melt-quenched amorphous InGaZnO$_4$ (quench rate 3 K/ps), O atom (bonded to 2 In and 1 Ga; to 1 In, 1 Ga and 1 Zn without the defect; 3.06 Å from the defect) at an O vacancy holding two H (charge +2; as one H on metal and a hydroxyl; the missing O was bonded to 2 In and 1 Zn; nearest metals In at 2.1 Å, Zn at 2.1 Å, In at 2.2 Å, Ga at 2.9 Å and Zn at 3.4 Å) by r2SCAN (remark: not checked against measurements; a learned potential made the glass; without the cell's charged background, about 0.2 eV higher per unit of positive charge; with the core hole its sign may differ) => initial-state contribution to the O 1s binding energy shift from the average over O atoms in the defect-free film 0.28 eV, O 1s binding energy shift in the initial-state approximation, relative to the same atom without the defect 0.38 eV
amorphous In-Ga-Zn oxide (In:Ga:Zn = 1:2:1), O atom (bonded to 1 Ga and 2 Zn; 3.62 Å from the defect) at an O vacancy (charge +2; the missing O was bonded to 1 In, 2 Ga and 1 Zn; nearest metals Ga at 2.4 Å, Zn at 2.5 Å, In at 2.5 Å, Ga at 2.8 Å and Ga at 3.6 Å) by r2SCAN (remark: not checked against measurements; a learned potential made the glass; without the cell's charged background, about 0.2 eV higher per unit of positive charge; with the core hole its sign may differ) => initial-state contribution to the O 1s binding energy shift from the average over O atoms in the defect-free film 0.09 eV, O 1s binding energy shift in the initial-state approximation, relative to the same atom without the defect 0.20 eV
amorphous In-Ga-Zn oxide (In:Ga:Zn = 2:1:1), O atom (bonded to 1 In, 1 Ga and 1 Zn; 3.95 Å from the defect) at interstitial H (charge -1; as H on metal; nearest metals Zn at 1.6 Å, Ga at 1.8 Å, In at 3.0 Å, In at 3.2 Å and Zn at 3.3 Å) by r2SCAN (remark: not checked against measurements; a learned potential made the glass; usually not the lowest form at this charge; without the cell's charged background, about 0.2 eV higher per unit of positive charge; with the core hole its sign may differ) => initial-state contribution to the O 1s binding energy shift from the average over O atoms in the defect-free film -0.86 eV, O 1s binding energy shift in the initial-state approximation, relative to the same atom without the defect -0.02 eV
a-In–Ga–Zn–O with cation ratio In:Ga:Zn = 1:3:6, O atom (bonded to 1 Ga and 3 Zn; 2.69 Å from the defect) at an O vacancy holding one H (charge +1; as H on metal; the missing O was bonded to 1 In, 2 Ga and 1 Zn; nearest metals Ga at 1.8 Å, Zn at 1.9 Å, In at 2.6 Å, Ga at 2.9 Å and Ga at 3.3 Å) by r2SCAN (remark: not checked against measurements; a learned potential made the glass; includes a lasting rearrangement of the glass; without the cell's charged background, about 0.2 eV higher per unit of positive charge; with the core hole its sign may differ) => initial-state contribution to the O 1s binding energy shift from the average over O atoms in the defect-free film 0.52 eV, O 1s binding energy shift in the initial-state approximation, relative to the same atom without the defect -0.12 eV